Calculated properties

orthorhombic YAgZn10 (Pmmm) was studied in DFT-r2SCAN, where its CIE 1976 lightness equals 83, its a* value equals -2, its CIELAB b* (+ yellow, − blue) equals -2 and its C* value in CIELAB color space equals 2.

monoclinic Sr6P2ON (C2/m) was studied in r2SCAN+rVV10, where its closest Sr–N contact distance equals 2.51 Å, its closest Sr–O contact distance equals 2.54 Å and its closest Sr–P contact distance equals 3.06 Å.